First-principles data

At the r²SCAN level, a Zn atom (bonded to 4 O at 1.93 to 2.13 Å) in amorphous InGaZnO4 cooled from the melt at 3 K/ps (sample 1, generated by quenching, no defect introduced) (remark: such values missed their lab check; a learned potential made the glass) shows a quadrupole coupling C_Q of ⁶⁷Zn of 27.5 MHz and a field-gradient asymmetry η of 0.87. At the HSE06 on r2SCAN geometries level, a Zn atom (bonded to 4 O at 1.93 to 2.08 Å) in amorphous In-Zn oxide (In:Zn = 1:1) (defect-free, quenched sample 2) (remark: such values missed their lab check; a learned potential made the glass) shows a quadrupole coupling C_Q of ⁶⁷Zn of -16.4 MHz. At the LAK on r2SCAN geometries level, a Zn atom (bonded to 4 O; 3.18 Å from the defect) at interstitial H (charge -1; as a hydroxyl; nearest metals Zn at 2.5 Å, In at 2.6 Å, Zn at 2.6 Å, Zn at 2.9 Å and Zn at 3.0 Å) in amorphous In-Ga-Zn oxide (In:Ga:Zn = 1:1:2) (remark: such values missed their lab check; a learned potential made the glass; it may ionize in a larger cell; metals trap two of the electrons, and in HSE06 such forms are almost never as stable as charge +1; includes a lasting rearrangement of the glass; the sign means little, as η is near 1) shows a quadrupole coupling C_Q of ⁶⁷Zn of -16.0 MHz. At the r2SCAN with semicore states level, a Zn atom (bonded to 4 O at 1.94 to 2.06 Å) in amorphous In-Ga-Zn-O (In:Ga:Zn = 1:3:6) (sample 2, generated by quenching, no defect introduced) (remark: such values missed their lab check; a learned potential made the glass) shows a quadrupole coupling C_Q of ⁶⁷Zn of 30.9 MHz. At the LAK on r2SCAN geometries level, a Zn atom (bonded to 4 O; 3.68 Å from the defect) at interstitial H (charge +1; as a hydroxyl; nearest metals Ga at 2.3 Å, Zn at 2.6 Å, Ga at 2.7 Å, Zn at 2.9 Å and Zn at 3.1 Å) in a-GaZnO (Ga:Zn = 1:5) (remark: such values missed their lab check; a learned potential made the glass) shows a quadrupole coupling C_Q of ⁶⁷Zn of -26.1 MHz. According to r²SCAN, a Zn atom (bonded to 3 O; to 4 O without the defect; 1.64 Å from the defect) at an O vacancy (charge 0; the missing O was bonded to 1 In, 1 Ga and 1 Zn; nearest metals Ga at 1.6 Å, Zn at 1.6 Å, In at 2.0 Å, In at 3.5 Å and Ga at 3.6 Å) in amorphous In-Ga-Zn-O (In:Ga:Zn = 2:1:2) (remark: such values missed their lab check; a learned potential made the glass) has a quadrupole coupling C_Q of ⁶⁷Zn of -15.9 MHz and a field-gradient asymmetry η of 0.28. At the r²SCAN level, a Zn atom (bonded to 4 O; 3.66 Å from the defect) at interstitial H (charge +1; as a hydroxyl; nearest metals Zn at 2.3 Å, In at 2.6 Å, In at 2.8 Å, In at 2.9 Å and Zn at 3.2 Å) in amorphous In-Zn oxide (In:Zn = 1:2) (remark: such values missed their lab check; a learned potential made the glass) shows a quadrupole coupling C_Q of ⁶⁷Zn of 15.2 MHz and a field-gradient asymmetry η of 0.66. At the LAK on r2SCAN geometries level, a Zn atom (bonded to 4 O; 3.82 Å from the defect) at interstitial H (charge +1; as a hydroxyl; nearest metals Ga at 2.4 Å, Zn at 2.4 Å, Zn at 2.4 Å, Zn at 2.7 Å and Zn at 2.9 Å) in a-GaZnO (Ga:Zn = 1:2) (remark: such values missed their lab check; a learned potential made the glass; includes a lasting rearrangement of the glass) shows a quadrupole coupling C_Q of ⁶⁷Zn of 30.8 MHz.